| crystal | space group | case | method | remark | result |
|---|---|---|---|---|---|
| non-crystalline InGaZnO4 | - | Ga atom (bonded to 4 O; 3.76 Å from the defect) at an O vacancy holding one H (charge -1; as H on metal; the missing O was bonded to 1 In and 3 Zn; nearest metals Zn at 1.7 Å, Zn at 1.9 Å, Zn at 2.6 Å, In at 3.1 Å and Ga at 3.3 Å) | r2SCAN | such values missed their lab check; a learned potential made the glass; metals trap two of the electrons, and in HSE06 such forms are almost never as stable as charge +1 | quadrupole coupling C_Q of ⁷¹Ga 16.0 MHz; field-gradient asymmetry η 0.55 |
| an O vacancy with added H near the interface of amorphous HfO2 on amorphous SiO2 | - | 0.3 Å into the amorphous HfO2 from interface 1 | r2SCAN | one site in one model; its depth differs with its charge; not checked against measurements | binding energy (positive if bound) relative to interstitial H 4.0 Å into the amorphous SiO2 (Fermi level at the CBM of amorphous HfO2) 1.28 eV |
| 1,2,4-triazole adsorbed on Si0.5Ge0.5(100)-(2×1), with one H on each dimer atom | - | molecular adsorbate, areal density 0.82 nm⁻² | r2SCAN+rVV10 | one random arrangement of the alloy | shortest nonbonded distance from adsorbate N to surface Ge 3.43 Å; largest change in C-N bond length on adsorption -0.002 Å; largest change in N-N bond length on adsorption 0.001 Å; largest change in C-H bond length on adsorption 0.000 Å |
| cubic In2O3 (space group Ia-3) in which Cl replaces 2.08% of the O atoms (9.5×10²⁰ cm⁻³) | - | periodic charge-neutral doping, pristine r2SCAN lattice constants, SOC not included | r2SCAN | not checked against measurements | band velocity relative to the undoped band's (corrected for the array's band folding, at the Fermi surface) 0.99; spectral weight kept by the unfolded band (at the Fermi surface) 98 %; share of the band on Cl (at the Fermi surface) 0.9 %; share of the band on the replaced atom before doping (at the Fermi surface) 0.9 % |
| bare Mo(110) | - | ordered monolayer of the carboxylic acid C3H6O2 (R-COOH → RCOO* + ½ H2, R = ethyl), 4.09 molecules per nm², 2 per cell | rev-vdW-DF2 | a carboxylate has bent over, and binds through its carbon too | mean number of bonds to the surface 6 per molecule; mean bond length from the molecule's O to the surface's Mo 2.18 Å; mean bond length from the molecule's C to the surface's Mo 2.43 Å |
| amorphous Ga2O3 | - | Ga atom (bonded to 4 O at 1.80 to 1.89 Å), defect-free, quenched sample 4 | LAK on r2SCAN geometries | such values missed their lab check; a learned potential made the glass | quadrupole coupling C_Q of ⁷¹Ga -11.2 MHz |
| C | Fd-3m | interstitial arsenic (As(i)), q = +2, 1 unpaired spin | r2SCAN | - | on-site force constant of As (softest direction) 44.1 eV/Å²; on-site force constant of As (intermediate direction) 53.1 eV/Å²; on-site force constant of As (stiffest direction) 55.7 eV/Å² |
| reaction Ir(EtCp)(cod)* → Ir(cyclo[CCH2CH2CHCHCH2CH2CH])(EtCp)* + H* on Ir(111) precovered with 3.7 NH per nm² | - | 1.61 nm² cell, cod: 1,5-cyclooctadiene | harmonic transition-state theory on rev-vdW-DF2 | this method missed its lab check on clean surfaces' barriers; the search may have missed a lower arrangement of the layer; may be too fast, as any rise to the separated fragments isn't counted | log10 of the forward rate constant in s⁻¹ (200 °C) 8.0; log10 of the forward rate constant in s⁻¹ (300 °C) 8.9; log10 of the forward rate constant in s⁻¹ (400 °C) 9.5 |